Computed values

Crystal  Symmetry  Case  Method  Remark  Substitution energy [eV]
hexagonal GaS  -  Se substituting for S (SeS), 1 of 16 replaced  r²SCAN  doubtful: it includes the strain energy of another functional's geometry  0.24
SnGe5N8  R-3m  O substituting for N (next to 4 Ge), 1 in 16  SevenNet-0 (machine-learned potential)  -  -2.05
monoclinic W₃MoSe₄Te₄  No. 6  As substituting for Te (AsTe) (site 3 of 4), 1 of 8 replaced  r²SCAN+rVV10  -  0.62
orthorhombic MgZn₂O₃  No. 25  Y substituting for Mg (YMg), 1 of 8 replaced  SevenNet-0 (machine-learned potential)  -  -0.90
monoclinic MoIrCuAl₆  No. 8  Au substituting for Cu (AuCu), 1 of 4 replaced  PBEsol  doubtful: it includes the strain energy of another functional's geometry  -0.81
trigonal Ga₄Te₃Se  No. 156  Br substituting for Te (BrTe) (site 2 of 3), 1 of 12 replaced  PBE+D3(BJ)  doubtful  -0.03
rhombohedral In₂SeS  No. 160  P substituting for S (PS) (site 1 of 2), 1 of 8 replaced  LDA  -  1.86
rhombohedral InAlO₃  No. 155  Pb substituting for In (PbIn), 1 of 8 replaced  PBEsol  -  2.76